r²SCAN+rVV10 run on aragonite-type NdBO3(011) on a monoclinic ScAl3N4(010) [wurtzite (11-20)] substrate finished: ideal work of separation = 1.14 J/m2, closest atomic contact across the interface = 1.87 angstrom, interface dipole barrier = -1.15 eV
r²SCAN+rVV10 run on rhombohedral Ti5Al2C3(0001) on a cubic BAs(110) substrate (remark: this method failed a lab check: work of separation) finished: ideal work of separation = 3.63 J/m2
r²SCAN+rVV10 run on α-Pt2Si(100) on a tetragonal SnF4(001) substrate (remark: this method failed a lab check: work of separation) finished: ideal work of separation = 0.32 J/m2
r²SCAN+rVV10 run on rhombohedral CdCN2(01-12) on an α-B6O(01-12) substrate finished: ideal work of separation = 2.12 J/m2, closest atomic contact across the interface = 1.47 angstrom, interface dipole barrier = -2.28 eV
r²SCAN+rVV10 run on L12 HfIr3(111) on a trigonal Ti2O(01-11) substrate finished: ideal work of separation = 4.37 J/m2, closest atomic contact across the interface = 2.37 angstrom, Φ(HfIr3) − Φ(Ti2O) = 1.34 eV
r²SCAN+rVV10 run on I-43m Pd16S7(110) on P42/mnm NiF2(100) (remark: this method failed a lab check: work of separation) finished: ideal work of separation = 0.81 J/m2
r²SCAN+rVV10 run on P-3m1 Ta2C(0001) on F-43m InSb(111)A (remark: this method failed a lab check: work of separation) finished: ideal work of separation = 3.04 J/m2
r²SCAN+rVV10 run on tetragonal Sn(110) on a hexagonal Nb2GaC(0001) substrate finished: ideal work of separation = 3.23 J/m2, closest atomic contact across the interface = 2.87 angstrom, Φ(Sn) − Φ(Nb2GaC) = -0.26 eV
r²SCAN+rVV10 run on cubic CuCl(100) on a tetragonal BaSe3(001) substrate finished: ideal work of separation = 1.07 J/m2, closest atomic contact across the interface = 2.31 angstrom, interface dipole barrier = 0.64 eV
r²SCAN+rVV10 run on Cu(001) in contact with Sr-terminated SrVO3(001) (cubic perovskite type) finished: ideal work of separation = 0.97 J/m2, Wad (capped at 2γ_metal) = 0.97 J/m2, equilibrium contact angle = 121 °
r²SCAN+rVV10 run on orthorhombic YGe(010) on a rhombohedral CuAlO2(01-12) substrate (remark: this method failed a lab check: work of separation) finished: ideal work of separation = 1.14 J/m2
r²SCAN+rVV10 run on cubic LuPd(111) on a tetragonal FePd(101) substrate finished: ideal work of separation = 3.01 J/m2, closest atomic contact across the interface = 2.61 angstrom, Φ(LuPd) − Φ(FePd) = -0.76 eV